Relaxed structures from a DFT study of In on Si's site at the Si core of the basal 90° Shockley partial in SiC (P63mc)

They can include metastable forms and reference structures, such as a clean host or a free molecule. Learned potentials proposed many of the starting structures, and made any amorphous part.

The defect in the dipole's cell (C448InSi447, net moment 1 μB), relaxed in r2SCAN:
896
Lattice="19.5304 -20.1947 -1.4829 17.7455 20.1947 1.5496 0 0 12.3107" pbc="T T T"
C 7.012 -2.978 -0.085
Si 5.335 -2.252 -0.104
C 19.103 -17.97 -0.035
Si 20.902 -17.346 -0.036
C 20.983 -15.452 -0.011
C 15.688 -15.425 -0.012
Si 17.463 -14.801 -0.008
Si 22.776 -14.827 -0.005
C 17.498 -12.909 0.014
C 22.814 -12.923 0.021
Si 15.736 -12.275 0.016
Si 21.041 -12.287 0.02
Si 26.389 -12.316 0.044
C 10.428 -10.412 0.025
C 15.735 -10.397 0.034
C 21.05 -10.394 0.04
C 26.399 -10.4 0.049
Si 13.963 -9.777 0.034
Si 19.271 -9.761 0.041
Si 24.619 -9.75 0.048
C 8.648 -7.948 0.006
Si 10.42 -7.354 0.038
C 31.823 -5.323 0.029
Si 6.935 -4.85 -0.033
Si 28.184 -4.598 0.03
C 33.755 -2.813 -0.001
C 28.182 -2.627 -0.007
Si 31.991 -2.159 -0.013
C 13.939 -7.9 0.052
C 19.247 -7.866 0.06
C 24.615 -7.835 0.062
C 29.979 -7.837 0.052
Si 15.695 -7.258 0.061
Si 21.02 -7.233 0.064
Si 26.402 -7.185 0.064
C 10.411 -5.506 0.062
C 15.641 -5.375 0.086
C 20.961 -5.342 0.087
C 26.39 -5.273 0.082
Si 12.138 -4.817 0.085
Si 17.389 -4.728 0.09
Si 22.73 -4.692 0.092
C 12.082 -2.933 0.132
C 17.272 -2.835 0.114
C 22.583 -2.798 0.139
Si 15.478 -2.219 0.124
Si 20.776 -2.191 0.126
Si 26.217 -2.104 0.144
C 20.57 -0.303 0.141
Si 18.765 0.323 0.13
Si 10.32 -2.406 0.156
C 15.252 -0.334 0.152
Si 13.426 0.278 0.198
Si 24.051 0.389 0.183
C 25.924 -0.205 0.293
C 9.896 -0.573 0.452
C 8.309 -0.557 1.1
C 29.621 -0.202 1.327
C 4.44 -2.874 1.447
Si 7.89 -2.39 1.441
Si 2.717 -2.213 1.45
C 2.932 -0.318 1.41
Si 4.76 0.293 1.364
Si 31.424 0.388 1.442
C 4.938 2.183 1.428
Si 6.778 2.767 1.437
Si 18.247 -17.333 1.508
C 23.656 -15.472 1.53
C 18.328 -15.442 1.528
Si 14.834 -14.775 1.531
Si 20.111 -14.812 1.532
Si 7.767 -7.347 1.538
C 7.78 -5.492 1.521
C 31.009 -2.764 1.531
Si 34.681 -2.188 1.528
Si 29.211 -2.075 1.499
C 34.88 -0.292 1.49
Si 36.686 0.333 1.5
C 31.586 2.276 1.506
Si 33.363 2.884 1.516
Si 28.164 3.031 1.546
C 6.82 4.675 1.493
C 28.179 4.874 1.546
Si 29.948 5.456 1.545
C 12.209 9.773 1.549
Si 10.432 10.431 1.543
Si 15.777 10.406 1.55
C 15.803 12.308 1.529
C 21.101 12.286 1.533
Si 17.586 12.931 1.526
Si 22.872 12.89 1.535
Si 12.246 12.967 1.528
C 17.649 14.824 1.505
C 22.91 14.766 1.51
Si 14.108 15.481 1.504
Si 19.438 15.453 1.5
C 19.559 17.35 1.469
Si 17.816 17.995 1.47
C 14.856 -12.893 1.551
C 20.15 -12.915 1.555
C 25.487 -12.948 1.575
Si 13.092 -12.269 1.554
Si 18.383 -12.283 1.556
Si 23.712 -12.296 1.566
C 13.087 -10.404 1.569
C 18.387 -10.395 1.575
C 23.724 -10.392 1.582
Si 11.313 -9.803 1.567
Si 16.613 -9.765 1.577
Si 21.942 -9.755 1.582
Si 27.292 -9.752 1.593
C 11.301 -7.943 1.578
C 16.585 -7.876 1.597
C 21.927 -7.851 1.6
C 27.3 -7.828 1.6
Si 13.053 -7.296 1.593
Si 18.35 -7.243 1.602
Si 23.708 -7.208 1.603
Si 29.083 -7.18 1.588
C 13.017 -5.423 1.62
C 18.289 -5.357 1.625
C 23.666 -5.307 1.623
C 29.1 -5.245 1.575
Si 9.542 -4.915 1.602
Si 14.75 -4.752 1.629
Si 20.048 -4.715 1.63
Si 30.93 -4.669 1.562
Si 25.451 -4.644 1.627
C 10.509 2.084 1.648
C 15.936 2.202 1.65
C 21.251 2.232 1.644
Si 12.303 2.768 1.647
Si 17.699 2.838 1.64
Si 22.985 2.884 1.648
C 12.237 4.671 1.603
C 17.613 4.727 1.611
C 22.92 4.767 1.612
Si 8.626 5.286 1.56
Si 14.02 5.33 1.603
Si 19.377 5.367 1.608
Si 24.659 5.444 1.603
C 8.636 7.216 1.554
C 13.993 7.237 1.578
C 19.339 7.26 1.584
C 24.641 7.311 1.581
C 29.954 7.323 1.561
Si 12.205 7.861 1.569
Si 17.558 7.88 1.578
Si 22.866 7.901 1.581
Si 28.18 7.927 1.565
C 17.551 9.771 1.556
C 22.856 9.772 1.563
Si 21.088 10.4 1.556
Si 26.397 10.385 1.567
C 9.557 -3.086 1.667
C 14.647 -2.859 1.661
C 19.917 -2.822 1.659
C 25.359 -2.738 1.688
Si 12.865 -2.26 1.681
Si 18.116 -2.203 1.657
Si 23.485 -2.164 1.665
C 17.915 -0.316 1.67
C 23.242 -0.276 1.711
Si 16.103 0.309 1.682
Si 21.423 0.34 1.675
C 26.432 2.401 1.65
C 12.575 -0.377 1.764
Si 10.704 0.186 1.892
Si 26.635 0.56 1.905
Si 7.492 0.208 2.747
Si 28.839 0.551 2.836
C 5.62 -0.359 2.875
C 19.104 -17.97 3.043
Si 20.902 -17.346 3.042
Si 6.935 -4.85 3.045
C 7.012 -2.978 2.993
Si 5.335 -2.252 2.974
C 32.242 -0.267 2.986
Si 2.075 0.321 2.958
Si 34.041 0.348 3.026
C 7.685 2.105 2.967
C 2.241 2.213 2.981
Si 4.056 2.826 2.975
Si 5.93 5.331 3.033
C 14.983 14.838 3.045
C 20.292 14.809 3.044
Si 22.072 15.424 3.04
Si 16.784 15.464 3.04
C 16.905 17.363 3.016
C 20.983 -15.452 3.066
C 15.689 -15.425 3.065
Si 17.463 -14.801 3.07
Si 22.776 -14.827 3.073
C 17.498 -12.909 3.091
C 22.814 -12.923 3.099
Si 15.737 -12.275 3.093
Si 21.041 -12.287 3.098
Si 26.388 -12.317 3.122
C 10.428 -10.412 3.103
C 15.735 -10.397 3.111
C 21.051 -10.392 3.117
C 26.399 -10.402 3.127
Si 13.963 -9.777 3.112
Si 19.272 -9.76 3.118
Si 24.619 -9.749 3.125
C 8.648 -7.948 3.083
C 13.939 -7.9 3.13
C 19.248 -7.864 3.138
C 24.616 -7.832 3.14
C 29.978 -7.833 3.126
Si 10.42 -7.354 3.116
Si 15.694 -7.258 3.138
Si 21.022 -7.23 3.143
Si 26.402 -7.182 3.14
C 10.411 -5.506 3.14
C 31.821 -5.323 3.102
Si 28.183 -4.585 3.111
C 33.745 -2.814 3.07
C 28.178 -2.605 3.077
Si 31.974 -2.158 3.057
C 34.206 2.238 3.051
C 29.013 2.398 3.054
Si 9.544 2.692 3.139
Si 30.77 2.948 3.055
C 9.527 4.624 3.118
C 14.935 4.709 3.148
C 25.543 4.84 3.14
C 30.813 4.819 3.076
Si 11.32 5.294 3.132
Si 16.708 5.353 3.145
Si 22.027 5.387 3.146
Si 27.298 5.473 3.097
C 11.311 7.217 3.11
C 16.671 7.251 3.12
C 21.994 7.272 3.122
C 27.294 7.332 3.102
Si 9.53 7.861 3.094
Si 14.885 7.871 3.114
Si 20.218 7.886 3.119
Si 25.518 7.921 3.115
C 9.538 9.782 3.082
C 14.884 9.77 3.092
C 20.208 9.77 3.098
C 25.511 9.779 3.107
Si 13.107 10.412 3.085
Si 18.438 10.404 3.091
Si 23.737 10.391 3.099
C 13.132 12.324 3.068
C 18.46 12.3 3.069
C 23.74 12.263 3.079
Si 14.924 12.941 3.064
Si 20.235 12.92 3.067
C 15.64 -5.376 3.163
C 20.965 -5.339 3.163
C 26.387 -5.261 3.153
Si 12.138 -4.817 3.163
Si 17.387 -4.728 3.168
Si 22.737 -4.692 3.169
C 12.082 -2.933 3.21
C 17.266 -2.836 3.192
C 22.613 -2.797 3.197
Si 10.32 -2.406 3.234
Si 15.475 -2.219 3.202
Si 20.786 -2.19 3.194
Si 26.226 -2.076 3.207
C 15.251 -0.334 3.23
C 20.58 -0.303 3.21
Si 18.769 0.323 3.203
C 13.244 2.17 3.199
C 18.604 2.216 3.182
C 23.866 2.265 3.192
Si 15.018 2.817 3.183
Si 20.355 2.852 3.179
Si 25.565 2.98 3.185
C 20.274 4.739 3.15
Si 13.425 0.278 3.276
Si 24.05 0.373 3.275
C 25.846 -0.214 3.381
C 9.896 -0.573 3.53
C 8.309 -0.557 4.178
C 29.627 -0.2 4.393
Si 4.76 0.293 4.442
C 4.44 -2.874 4.525
Si 7.89 -2.39 4.519
Si 2.717 -2.213 4.528
C 2.931 -0.318 4.489
Si 31.416 0.383 4.512
C 4.938 2.183 4.506
Si 6.778 2.767 4.515
C 19.561 17.349 4.546
Si 17.819 17.995 4.547
C 18.009 19.892 4.521
Si 18.246 -17.333 4.585
C 23.656 -15.472 4.608
C 18.328 -15.442 4.605
Si 14.833 -14.776 4.607
Si 20.11 -14.813 4.609
C 14.856 -12.894 4.628
C 20.15 -12.915 4.632
Si 13.092 -12.269 4.63
Si 18.383 -12.283 4.633
Si 23.712 -12.296 4.644
C 13.087 -10.404 4.646
Si 11.313 -9.803 4.645
Si 7.767 -7.347 4.616
C 7.78 -5.492 4.599
C 29.1 -5.245 4.648
Si 30.931 -4.668 4.637
C 31.011 -2.764 4.606
Si 34.683 -2.189 4.599
Si 29.213 -2.064 4.583
C 34.885 -0.293 4.568
Si 36.687 0.333 4.578
C 31.589 2.273 4.582
Si 33.362 2.882 4.593
Si 28.165 3.024 4.613
C 6.819 4.675 4.571
C 28.178 4.872 4.623
Si 8.626 5.285 4.638
Si 29.948 5.454 4.621
C 8.636 7.215 4.631
C 29.954 7.322 4.639
Si 12.204 7.861 4.646
Si 28.18 7.926 4.643
C 12.209 9.773 4.626
C 17.552 9.77 4.634
C 22.856 9.772 4.64
Si 10.431 10.432 4.619
Si 15.778 10.405 4.627
Si 21.088 10.4 4.633
Si 26.397 10.385 4.644
C 15.804 12.307 4.606
C 21.1 12.286 4.611
Si 17.587 12.931 4.604
Si 22.872 12.89 4.613
Si 12.246 12.968 4.603
C 17.65 14.823 4.582
C 22.91 14.766 4.588
Si 14.106 15.481 4.579
Si 19.439 15.452 4.577
C 25.487 -12.948 4.653
C 18.387 -10.395 4.652
C 23.724 -10.392 4.659
Si 16.613 -9.765 4.654
Si 21.942 -9.755 4.66
Si 27.293 -9.753 4.669
C 11.301 -7.943 4.655
C 16.585 -7.876 4.674
C 21.927 -7.852 4.678
C 27.3 -7.829 4.673
Si 13.053 -7.296 4.671
Si 18.35 -7.243 4.68
Si 23.707 -7.209 4.683
Si 29.084 -7.18 4.663
C 13.017 -5.424 4.697
C 18.29 -5.356 4.701
C 23.664 -5.309 4.702
Si 9.542 -4.915 4.68
Si 14.75 -4.752 4.707
Si 20.048 -4.715 4.706
Si 25.449 -4.647 4.702
C 9.557 -3.086 4.744
C 14.647 -2.859 4.74
C 19.919 -2.821 4.725
C 25.352 -2.745 4.711
Si 18.117 -2.203 4.729
Si 23.479 -2.161 4.742
C 17.917 -0.316 4.744
C 10.509 2.084 4.726
C 15.936 2.202 4.727
C 21.246 2.231 4.722
C 26.43 2.395 4.719
Si 12.303 2.768 4.725
Si 17.699 2.837 4.717
Si 22.982 2.882 4.724
C 12.237 4.67 4.681
C 17.613 4.726 4.688
C 22.918 4.767 4.688
Si 14.02 5.33 4.681
Si 19.377 5.366 4.684
Si 24.658 5.443 4.675
C 13.993 7.237 4.656
C 19.339 7.259 4.661
C 24.641 7.31 4.656
Si 17.558 7.879 4.656
Si 22.866 7.901 4.657
Si 12.865 -2.26 4.76
C 12.575 -0.377 4.842
C 23.214 -0.277 4.793
Si 16.104 0.309 4.758
Si 21.415 0.338 4.757
Si 10.704 0.186 4.97
Si 26.618 0.548 4.97
Si 7.492 0.208 5.825
Si 28.831 0.54 5.894
C 5.62 -0.359 5.952
Si 2.073 0.321 6.037
C 7.684 2.105 6.045
C 19.102 -17.971 6.122
Si 20.901 -17.346 6.12
C 20.983 -15.452 6.144
C 15.688 -15.426 6.142
Si 17.463 -14.802 6.147
Si 6.935 -4.85 6.123
C 7.012 -2.978 6.071
C 33.759 -2.816 6.139
Si 5.335 -2.252 6.051
Si 31.997 -2.16 6.123
C 32.245 -0.267 6.06
Si 34.039 0.348 6.102
C 2.24 2.212 6.059
C 34.207 2.238 6.129
C 29.01 2.392 6.127
Si 4.056 2.826 6.053
Si 30.767 2.943 6.127
Si 5.93 5.331 6.111
C 13.133 12.322 6.143
C 18.459 12.3 6.147
Si 14.924 12.94 6.141
Si 20.235 12.92 6.145
C 14.984 14.837 6.119
C 20.292 14.809 6.122
Si 22.072 15.424 6.118
Si 16.785 15.463 6.116
C 16.906 17.362 6.089
Si 22.776 -14.828 6.151
C 17.498 -12.909 6.168
C 22.814 -12.923 6.177
Si 15.736 -12.276 6.17
Si 21.041 -12.288 6.175
Si 26.389 -12.316 6.2
C 10.428 -10.412 6.18
C 15.735 -10.397 6.189
C 21.05 -10.394 6.193
C 26.399 -10.4 6.205
Si 13.963 -9.777 6.189
Si 19.271 -9.761 6.196
Si 24.619 -9.75 6.202
C 8.648 -7.948 6.161
C 13.939 -7.899 6.207
C 19.246 -7.866 6.215
C 24.615 -7.836 6.217
C 29.98 -7.84 6.198
Si 10.42 -7.354 6.194
Si 15.695 -7.258 6.216
Si 21.019 -7.233 6.221
Si 26.403 -7.186 6.214
C 10.411 -5.506 6.218
C 15.641 -5.375 6.241
C 20.96 -5.343 6.24
C 26.39 -5.277 6.221
C 31.826 -5.328 6.174
Si 12.138 -4.818 6.24
Si 17.389 -4.728 6.245
Si 22.729 -4.694 6.248
Si 28.183 -4.591 6.189
C 28.182 -2.615 6.159
Si 9.544 2.692 6.216
Si 25.563 2.988 6.247
C 9.527 4.624 6.195
C 14.935 4.709 6.226
C 20.273 4.74 6.228
C 25.541 4.847 6.211
C 30.812 4.817 6.153
Si 11.32 5.294 6.21
Si 16.709 5.353 6.222
Si 22.026 5.39 6.221
Si 27.298 5.474 6.171
C 11.311 7.216 6.187
C 16.672 7.251 6.198
C 21.994 7.274 6.199
C 27.294 7.333 6.179
Si 9.531 7.861 6.17
Si 14.885 7.87 6.192
Si 20.218 7.887 6.196
Si 25.518 7.919 6.191
C 9.538 9.781 6.158
C 14.885 9.769 6.17
C 20.207 9.77 6.176
C 25.511 9.778 6.184
Si 13.107 10.411 6.162
Si 18.438 10.404 6.169
Si 23.737 10.39 6.177
C 23.739 12.262 6.157
C 12.082 -2.933 6.288
C 17.273 -2.835 6.27
C 22.583 -2.8 6.262
Si 10.32 -2.406 6.312
Si 15.479 -2.219 6.28
Si 20.777 -2.19 6.265
Si 26.195 -2.092 6.262
C 15.254 -0.334 6.307
C 20.567 -0.303 6.289
Si 18.765 0.323 6.282
Si 24.035 0.373 6.349
C 13.245 2.17 6.276
C 18.601 2.216 6.259
C 23.862 2.27 6.268
Si 15.018 2.817 6.261
Si 20.352 2.853 6.256
Si 13.427 0.278 6.353
C 25.826 -0.216 6.454
C 9.896 -0.573 6.608
C 8.309 -0.557 7.256
C 29.629 -0.208 7.463
Si 4.76 0.293 7.519
C 4.439 -2.874 7.602
C 25.239 -2.824 7.647
Si 7.89 -2.39 7.597
Si 2.716 -2.213 7.605
Si 29.278 -2.089 7.642
C 2.931 -0.318 7.566
Si 31.411 0.382 7.581
C 4.938 2.183 7.584
Si 6.778 2.767 7.593
C 6.819 4.675 7.648
C 19.559 17.35 7.624
Si 17.816 17.995 7.624
C 18.006 19.891 7.601
Si 18.244 -17.333 7.663
C 23.656 -15.473 7.686
C 18.326 -15.443 7.683
Si 14.833 -14.776 7.684
Si 20.11 -14.813 7.687
C 14.856 -12.895 7.706
C 20.149 -12.915 7.71
C 25.487 -12.948 7.731
Si 13.093 -12.268 7.707
Si 18.382 -12.283 7.711
Si 23.712 -12.296 7.721
C 13.088 -10.403 7.724
C 18.386 -10.396 7.73
C 23.724 -10.392 7.737
Si 11.313 -9.803 7.722
Si 16.613 -9.765 7.732
Si 21.939 -9.759 7.738
Si 27.291 -9.749 7.748
C 11.301 -7.943 7.733
Si 7.767 -7.347 7.694
Si 13.053 -7.296 7.748
Si 29.087 -7.188 7.734
C 7.78 -5.492 7.676
C 29.114 -5.27 7.713
Si 30.941 -4.673 7.707
C 31.058 -2.773 7.659
Si 34.678 -2.189 7.679
C 34.874 -0.292 7.651
Si 36.682 0.333 7.658
C 31.587 2.272 7.658
Si 33.36 2.882 7.668
Si 28.165 3.033 7.678
C 28.181 4.878 7.699
Si 8.626 5.285 7.715
Si 29.949 5.457 7.696
C 8.636 7.216 7.709
C 13.993 7.237 7.733
C 19.339 7.26 7.739
C 24.642 7.31 7.734
C 29.955 7.324 7.716
Si 12.205 7.86 7.724
Si 17.558 7.879 7.734
Si 22.867 7.9 7.735
Si 28.18 7.926 7.72
C 12.21 9.772 7.704
C 17.552 9.771 7.712
C 22.856 9.771 7.718
Si 10.432 10.43 7.694
Si 15.777 10.405 7.705
Si 21.088 10.4 7.711
Si 26.397 10.385 7.722
C 15.803 12.308 7.684
C 21.1 12.286 7.689
Si 17.586 12.931 7.682
Si 22.872 12.89 7.69
Si 12.247 12.965 7.678
C 17.649 14.824 7.66
C 22.909 14.766 7.666
Si 14.109 15.48 7.653
Si 19.438 15.453 7.655
C 16.585 -7.876 7.752
C 21.921 -7.86 7.756
C 27.299 -7.824 7.753
Si 18.35 -7.243 7.757
Si 23.7 -7.219 7.761
C 13.017 -5.423 7.775
C 18.29 -5.356 7.78
C 23.648 -5.334 7.779
Si 9.542 -4.915 7.758
Si 14.751 -4.752 7.784
Si 20.05 -4.715 7.785
Si 25.424 -4.661 7.754
C 9.557 -3.086 7.822
C 14.649 -2.859 7.817
C 19.927 -2.821 7.809
Si 12.866 -2.26 7.837
Si 18.122 -2.202 7.811
Si 23.472 -2.175 7.798
C 17.917 -0.316 7.824
Si 16.105 0.308 7.837
Si 21.41 0.337 7.832
C 10.51 2.084 7.803
C 15.937 2.201 7.805
C 21.242 2.232 7.799
C 26.43 2.427 7.778
Si 12.303 2.768 7.802
Si 17.699 2.837 7.795
Si 22.974 2.894 7.795
C 12.237 4.67 7.759
C 17.614 4.726 7.766
C 22.916 4.775 7.763
Si 14.021 5.33 7.758
Si 19.377 5.367 7.762
Si 24.659 5.442 7.751
C 12.576 -0.377 7.919
C 23.205 -0.278 7.87
Si 10.705 0.186 8.047
Si 26.59 0.586 8.02
Si 7.492 0.208 8.902
Si 28.808 0.54 8.937
C 5.62 -0.359 9.03
C 7.012 -2.978 9.149
Si 5.334 -2.252 9.129
C 32.215 -0.267 9.148
Si 2.074 0.321 9.114
C 7.685 2.105 9.122
C 2.24 2.212 9.137
Si 4.056 2.826 9.131
C 19.102 -17.971 9.199
Si 20.901 -17.346 9.198
C 20.982 -15.453 9.222
C 15.686 -15.425 9.22
Si 17.462 -14.802 9.225
Si 22.776 -14.828 9.228
C 17.498 -12.909 9.246
Si 15.736 -12.276 9.248
C 8.648 -7.948 9.239
Si 6.935 -4.85 9.2
C 33.751 -2.812 9.226
C 28.443 -2.712 9.208
Si 31.983 -2.164 9.21
Si 34.03 0.349 9.186
C 34.201 2.238 9.207
C 29.002 2.389 9.199
Si 30.762 2.943 9.198
C 30.811 4.816 9.229
Si 5.93 5.332 9.188
Si 27.3 5.474 9.248
Si 9.53 7.862 9.248
C 9.538 9.783 9.236
C 14.884 9.77 9.247
Si 13.106 10.412 9.24
Si 18.438 10.404 9.247
C 13.131 12.324 9.222
C 18.459 12.3 9.224
C 23.739 12.262 9.234
Si 14.923 12.942 9.219
Si 20.235 12.92 9.223
C 14.982 14.839 9.198
C 20.291 14.809 9.199
Si 22.072 15.424 9.196
Si 16.783 15.464 9.194
C 16.903 17.363 9.169
C 22.813 -12.924 9.254
Si 21.041 -12.289 9.253
Si 26.389 -12.316 9.277
C 10.429 -10.412 9.258
C 15.735 -10.397 9.267
C 21.049 -10.396 9.272
C 26.399 -10.401 9.283
Si 13.963 -9.777 9.267
Si 19.271 -9.762 9.274
Si 24.62 -9.749 9.28
C 13.939 -7.899 9.285
C 19.246 -7.866 9.293
C 24.616 -7.834 9.295
C 29.979 -7.836 9.281
Si 10.42 -7.354 9.271
Si 15.695 -7.258 9.294
Si 21.019 -7.234 9.298
Si 26.401 -7.166 9.295
C 10.411 -5.506 9.295
C 15.641 -5.375 9.319
C 20.961 -5.342 9.319
C 31.822 -5.321 9.258
C 26.388 -5.237 9.307
Si 12.138 -4.818 9.318
Si 17.389 -4.728 9.323
Si 22.735 -4.7 9.325
Si 28.233 -4.608 9.257
C 17.272 -2.835 9.348
In 26.341 -2.09 9.35
C 18.603 2.216 9.339
C 23.841 2.298 9.343
Si 9.544 2.692 9.294
Si 15.018 2.817 9.339
Si 20.353 2.853 9.334
Si 25.56 2.984 9.322
C 9.527 4.625 9.273
C 14.935 4.709 9.304
C 20.274 4.74 9.307
C 25.543 4.845 9.293
Si 11.32 5.295 9.288
Si 16.709 5.353 9.3
Si 22.027 5.39 9.301
C 11.311 7.217 9.265
C 16.672 7.251 9.276
C 21.995 7.274 9.278
C 27.295 7.332 9.258
Si 14.885 7.871 9.269
Si 20.218 7.887 9.274
Si 25.519 7.919 9.269
C 20.207 9.77 9.254
C 25.511 9.778 9.262
Si 23.737 10.39 9.254
C 12.082 -2.933 9.366
C 22.617 -2.803 9.356
Si 10.32 -2.406 9.389
Si 15.479 -2.219 9.358
Si 20.793 -2.191 9.351
C 15.253 -0.334 9.385
C 20.573 -0.303 9.372
Si 13.426 0.278 9.431
Si 18.767 0.322 9.362
Si 23.997 0.413 9.421
C 13.245 2.17 9.354
C 25.778 -0.001 9.535
C 9.896 -0.573 9.685
C 8.309 -0.557 10.333
C 2.932 -0.318 10.644
C 29.538 -0.202 10.556
Si 4.76 0.293 10.597
Si 18.245 -17.333 10.74
C 4.439 -2.874 10.68
Si 7.89 -2.39 10.674
Si 2.716 -2.213 10.683
Si 29.26 -2.099 10.739
C 34.878 -0.292 10.725
Si 36.684 0.333 10.734
Si 31.4 0.397 10.672
C 4.938 2.183 10.661
C 31.577 2.277 10.737
Si 6.778 2.767 10.67
Si 33.36 2.883 10.747
C 6.82 4.675 10.726
C 17.648 14.825 10.738
C 22.909 14.766 10.744
Si 14.106 15.482 10.734
Si 19.438 15.453 10.733
C 19.558 17.35 10.702
Si 17.816 17.995 10.703
C 18.007 19.891 10.677
C 23.656 -15.472 10.763
C 18.327 -15.442 10.761
Si 14.834 -14.775 10.764
Si 20.11 -14.813 10.765
C 14.856 -12.894 10.784
C 20.15 -12.915 10.788
C 25.487 -12.948 10.809
Si 13.092 -12.268 10.786
Si 18.383 -12.283 10.789
Si 23.712 -12.296 10.799
C 13.087 -10.404 10.802
C 18.387 -10.396 10.808
C 23.724 -10.392 10.815
Si 11.313 -9.803 10.8
Si 16.613 -9.765 10.81
Si 21.94 -9.758 10.815
Si 27.291 -9.749 10.824
C 11.301 -7.943 10.811
C 16.585 -7.876 10.83
C 21.923 -7.858 10.833
C 27.299 -7.823 10.83
Si 7.767 -7.347 10.771
Si 13.053 -7.296 10.826
Si 18.35 -7.243 10.835
Si 23.702 -7.216 10.836
Si 29.087 -7.186 10.823
C 7.78 -5.492 10.754
C 29.111 -5.265 10.814
Si 9.542 -4.915 10.835
Si 30.937 -4.67 10.799
C 31.048 -2.762 10.783
Si 34.678 -2.188 10.76
Si 28.175 3.035 10.759
C 12.237 4.671 10.837
C 17.614 4.726 10.844
C 22.917 4.776 10.848
C 28.184 4.877 10.778
Si 8.626 5.286 10.793
Si 14.02 5.33 10.836
Si 19.377 5.367 10.841
Si 24.66 5.443 10.831
Si 29.951 5.458 10.773
C 8.636 7.216 10.787
C 13.993 7.237 10.811
C 19.339 7.26 10.817
C 24.642 7.31 10.813
C 29.955 7.324 10.794
Si 12.205 7.861 10.802
Si 17.558 7.88 10.811
Si 22.867 7.901 10.814
Si 28.18 7.927 10.797
C 12.209 9.773 10.782
C 17.551 9.771 10.789
C 22.856 9.771 10.796
Si 10.432 10.432 10.774
Si 15.777 10.406 10.783
Si 21.088 10.4 10.789
Si 26.397 10.385 10.8
C 15.802 12.308 10.762
C 21.1 12.286 10.766
Si 17.586 12.931 10.759
Si 22.872 12.89 10.768
Si 12.245 12.968 10.759
C 13.017 -5.423 10.853
C 18.29 -5.356 10.858
C 23.652 -5.329 10.858
Si 14.75 -4.752 10.862
Si 20.05 -4.715 10.863
Si 25.426 -4.647 10.883
C 9.557 -3.086 10.899
C 14.649 -2.859 10.894
C 19.927 -2.821 10.887
Si 12.866 -2.26 10.914
Si 18.122 -2.203 10.888
Si 23.47 -2.173 10.923
C 17.917 -0.316 10.903
Si 16.104 0.308 10.915
Si 21.412 0.338 10.919
C 10.51 2.085 10.881
C 15.937 2.202 10.883
C 21.245 2.233 10.881
C 26.44 2.447 10.891
Si 12.303 2.768 10.88
Si 17.699 2.837 10.873
Si 22.976 2.897 10.878
C 12.576 -0.377 10.997
C 23.214 -0.276 10.958
C 25.238 -2.805 11.066
Si 10.705 0.186 11.125
Si 26.523 0.62 11.062
Si 7.493 0.208 11.98
C 5.62 -0.359 12.107
Si 28.896 0.565 12.103
C 32.227 -0.263 12.217
Si 2.074 0.321 12.191
C 7.685 2.105 12.2
C 2.24 2.212 12.214
Si 4.056 2.826 12.209
C 16.903 17.363 12.248
Si 34.036 0.35 12.258
C 34.202 2.239 12.284
C 29.001 2.395 12.289
Si 30.773 2.95 12.288
C 30.809 4.818 12.31
Si 5.93 5.332 12.266
Si 27.301 5.476 12.328
C 11.311 7.217 12.342
C 27.296 7.333 12.335
Si 9.53 7.863 12.326
Si 14.885 7.871 12.347
Si 25.519 7.919 12.348
C 9.538 9.784 12.314
C 14.884 9.77 12.325
C 20.207 9.77 12.331
C 25.511 9.778 12.34
Si 13.106 10.412 12.318
Si 18.438 10.405 12.325
Si 23.737 10.39 12.332
C 13.131 12.324 12.301
C 18.459 12.3 12.302
C 23.74 12.263 12.312
Si 14.922 12.942 12.297
Si 20.235 12.92 12.301
C 14.982 14.84 12.278
C 20.291 14.809 12.277
Si 22.072 15.424 12.273
Si 16.783 15.464 12.273
C 13.244 2.17 12.432
C 18.603 2.216 12.417
C 23.872 2.275 12.421
Si 9.544 2.692 12.371
Si 15.018 2.817 12.416
Si 20.353 2.854 12.413
Si 25.569 3 12.429
C 9.527 4.625 12.351
C 14.935 4.709 12.381
C 20.274 4.741 12.385
C 25.543 4.852 12.376
Si 11.32 5.295 12.365
Si 16.708 5.353 12.378
Si 22.026 5.391 12.382
C 16.671 7.252 12.353
C 21.994 7.275 12.357
Si 20.218 7.887 12.352
C 18.007 19.891 13.754
